DFT results

## L10 AuPd
PBE results
remark: doubtful
density of electronic states g(E) within roughly 0.4 eV on either side of the Fermi level: 0.732 states/eV per atom

## rhombohedral NbTaCN [R3m]
PBE results
density of electronic states g(E) within roughly 0.4 eV on either side of the Fermi level: 0.300 states/eV per atom